Computed values

We ran r²SCAN+SOC on Ga2LaSi2(11-20) surface (space group P-3m1, trigonal) (thickness t = 12.8 Å) and found that its work function Φ is 3.8 eV.
When Au incorporated on the Ru sublattice in B3Ru2 (space group P6_3/mmc, hexagonal) (1 out of 16) is calculated with optB88-vdW, the density of states within about 0.4 eV of the Fermi energy is 0.248 states/eV per atom.
When a neutral missing Ge atom in a sheet of GeS (simulation box of 32 atoms) is calculated with DFT-r2SCAN, the calculated widest band gap in the vicinity of the Fermi level is 2.191 eV and the calculated occupied-unoccupied gap is 0.000 eV.
When a sheet of ZrVTe4 (space group P2/m) (2 layers) is calculated with r²SCAN+D3(BJ), the work function Φ is 5.3 eV.